First-principles data

crystal & space group & system & method & remark & result \\
\hline
SrAu2Cu & R-3m & (10-10) surface, 10.2 Å film & HSE06 & doubtful: it includes the strain energy of another functional's geometry & surface formation energy 0.85 J m⁻² \\
Mo5 Sc1 & C2/m & - & r2SCAN & - & a-axis lattice constant 10.17 angstrom; unit-cell edge length b 3.181 angstrom; lattice parameter c 6.375 angstrom; ρ 8.907 g/cc; average nearest-neighbor distance ⟨d_NN⟩ 2.712 angstrom; β (conventional cell) 108.5 ° \\
Al3 O6 V1 & Cm & - & r2SCAN & - & formation energy -3.11 eV atom⁻¹ \\
In5 Mg1 Ni6(100) & C2/m & slab thickness = 19.6 Å & PBEsol & - & E_vac − E_F 4.61 eV \\
Hf2 N2 Se1 & P63/mmc & - & HSE06 & - & a-axis lattice constant 3.615 angstrom; lattice parameter c 13.17 angstrom; ρ 10.34 g/cc; average nearest-neighbor distance ⟨d_NN⟩ 2.282 angstrom; shortest interatomic distance 2.129 angstrom \\
F5 In1 Mg1 & C2/c & neutral point defect V_F (site 1 of 3), 28-site supercell & PBEsol+D3 & - & net spin magnetization integrated over the cell 0.999 μB \\
Ta2PdS6 & C2/m & Fe substituting for Pd, 1 in 5 & HSE06 & - & net spin magnetization integrated over the cell 2.008 μB; maximum site-projected spin moment 2.237 μB \\
Mo1 Ta3 W2 & P2/m & - & EAM (force field) & - & V/N 16.8 A^3/atom \\